{"compound": "rhombohedral CuBS₂", "space_group": "R3c, #161", "method": "r²SCAN+rVV10", "formation energy [eV atom⁻¹]": -0.33}
{"compound": "tetragonal Ga₂SnTe₄", "space_group": "I422, #97", "method": "r²SCAN+rVV10", "formation energy [eV atom⁻¹]": -0.30}